First-principles data

When an antiparallel bilayer of SnSe2 in AbC AcB stacking (at -4% biaxial strain, sites lettered from the bottom, anions in capitals) is calculated with r2SCAN+rVV10 (remark: not checked against measurements), the VB maximum at 0.20 of the Γ-to-M segment (upper vacuum level set to zero) is -5.841 eV, the fraction of the VBM state localized on layer 1 from the bottom is 57 %, the fraction of the VBM state localized on layer 2 from the bottom is 43 %, the CB edge position (M point) vs. top vacuum level is -5.096 eV, the share of the CBM partial charge density in layer 1 from the bottom is 40 % and the share of the CBM partial charge density in layer 2 from the bottom is 60 %. When an isolated pair of neutral Pt atoms (lowest electronic state found, relative to the separate atoms) is calculated with scalar-relativistic MP2 (remark: not checked against measurements), the interatomic potential at 0.45 Å is 7965.5 eV, the interatomic potential at 1 Å is 329.4 eV and the interatomic potential at 1.1 Å is 203.3 eV. When Ni(iPr-dad) adsorbed on Al/Ni-terminated NiAl(110) (iPr-dad: 1,4-diisopropyl-1,4-diazabutadiene) is calculated with rev-vdW-DF2 (remark: this method missed its lab check), the ΔEf [Ni(s), CH4(g), NH3(g), H2(g) reference] is 6.85 eV. When an O atom (bonded to 1 In, 1 Ga and 2 Zn; 3.87 Å from the defect) at an O vacancy (charge 0; the missing O was bonded to 1 In, 1 Ga and 2 Zn; nearest metals Zn at 1.8 Å, Ga at 2.1 Å, In at 2.5 Å, Zn at 2.6 Å and Zn at 2.9 Å) in amorphous In-Ga-Zn oxide (In:Ga:Zn = 1:1:2) is calculated with r²SCAN (remark: such values missed their lab check; a learned potential made the glass), the C_Q(¹⁷O) is -1.95 MHz and the ηQ is 0.84. When an In atom (bonded to 4 O; to 6 O without the defect; 2.52 Å from the defect) at interstitial H (charge -1; as a hydroxyl; nearest metals Zn at 2.4 Å, Zn at 2.5 Å, In at 2.5 Å, Zn at 2.5 Å and In at 2.9 Å) in amorphous In-Ga-Zn oxide (In:Ga:Zn = 5:1:6) is calculated with r²SCAN (remark: not checked against measurements; a learned potential made the glass; metals trap two of the electrons, and in HSE06 such forms are almost never as stable as charge +1; includes a lasting rearrangement of the glass; without the cell's charged background, about 0.2 eV higher per unit of positive charge; with the core hole its sign may differ), the initial-state In 1s core-level binding energy shift relative to the In average in the defect-free film is 0.57 eV and the In 1s binding energy shift in the initial-state approximation, relative to the same atom without the defect is 0.50 eV. When the reaction HF* → F* + H* on Si-terminated tetragonal MoSi2(112) precovered with 14.5 F per nm² (cell cross-section 1.24 nm^2) is calculated with rev-vdW-DF2 (remark: this method missed its lab check on clean surfaces' barriers; the surface itself rearranges; an adsorbed state may be short-lived; the layer has a lower arrangement that the search missed; the layer rearranges into a higher form than its reference, and a lower one may exist; may include a further rebuilding of the surface), the forward barrier Ea,fwd, referenced to the adsorbed reactant is 0.93 eV. When a Ga atom (neighbours O at 1.81, 1.85, 1.87 and 1.96 Å; nearest metal Ga at 2.80 Å; 4.53 Å from the defect) at an O vacancy (charge +1; the missing O was bonded to 3 Ga; nearest metals Ga at 1.7 Å, Ga at 2.3 Å, Ga at 3.1 Å, Ga at 3.3 Å and Ga at 3.6 Å) in a-Ga2O3 is calculated with LAK on r2SCAN geometries (remark: a learned potential made the glass; this form is never the stable one in HSE06), the atomic s spin population ρs in the PAW sphere is 0.002 electrons, the np↑ − np↓ within the atomic PAW sphere is 0.004 electrons and the d spin density integrated over the atom's PAW sphere is 0.002 electrons. We ran r2SCAN-D4/SMD//B3LYP-D4 on the scission by aqueous HF2⁻ of the Ti–N bond in a Ti(OH)3-NHTi(OH)3 cluster modeling the oxidized surface of titanium nitride (with 3 extra explicit water molecules and 1 M etchant, route where the new group first attaches to the metal) (remark: this method missed its lab check; includes the metal's uptake of water; the metal may hold too few waters; forms with a further bridge, which can be much lower, were left out) and found that its G(product complex) − G(separated reactants) at 25 °C is -122.9 kJ mol⁻¹. When an isolated pair of neutral Te and Hg atoms (lowest electronic state found, spin-unrestricted) is calculated with scalar-relativistic r2SCAN, the ⟨S²⟩ at 0.9 Å is 2.00, the ⟨S²⟩ at 1 Å is 0.00, the ⟨S²⟩ at 1.1 Å is 0.00, the ⟨S²⟩ at 1.2 Å is 0.00, the ⟨S²⟩ at 1.3 Å is 0.00 and the ⟨S²⟩ at 1.4 Å is 0.00. We ran r2SCAN+rVV10 on a slab model of the tetragonal ZrO2 (100) surface (P42/nmc, free-standing, 8 cation layers) (indices for (a, b, c) = (3.6, 3.6, 5.2) Å, 3 HCl(ads) per 37 Å² on each side) (remark: the same calculation in HSE06 missed its lab check; some molecules are loosely bound and turn easily; sensitive to the arrangement of H; the k-mesh can miss a band edge) and found that its ionization energy from the bulk VBM averaged over both surfaces is 8.56 eV. We ran LAK on r2SCAN geometries on an H atom (neighbours In at 1.84 Å (which has 4 O), In at 2.25 Å (3 O); nearest O at 2.70 and 2.95 Å) at an O vacancy holding one H (charge 0; as H on metal; the missing O was bonded to 3 In; nearest metals In at 2.0 Å, In at 2.2 Å, In at 2.4 Å, Zn at 3.4 Å and Zn at 3.5 Å) in amorphous indium gallium zinc oxide with an atomic ratio of In:Ga:Zn = 3:1:2 (remark: a learned potential made the glass; it may ionize in a larger cell; this form is never the stable one in HSE06) and found that its atomic s spin population ρs in the PAW sphere is 0.013 electrons. We ran HSE06 (relaxed in HSE06) + transition-state theory with r2SCAN prefactors on interstitial H in amorphous In-Ga-Zn oxide (In:Ga:Zn = 1:3:6) (154-atom sample no. 7) (remark: a learned potential made the glass; the activation energy is too high, to judge by measurements) and found that its activation energy for defect diffusion (charge +1, 100–400 °C) is 1.15 eV and its log10 of the diffusion pre-exponential factor D0 in cm²/s, charge state +1, 100 to 400 °C is -1.2.